First-principles data

Crystal & Symmetry & Case & Theory & ΔHf (EF = E_VBM + Eg/2) [eV] \\
\hline
HgZn3Te4 & Pmn2_1, No. 31 & Al on the Zn site, 2a site (0, 0.83, 0.5), most favorable growth conditions for the defect & r²SCAN+rVV10 with HSE06 band edges & 0.36 \\
tin disulfide & R-3m, No. 166 & Sb on the Sn site, 3a site (0, 0, 0), most favorable growth conditions for the defect & r²SCAN+rVV10 with HSE06 band edges & 0.18 \\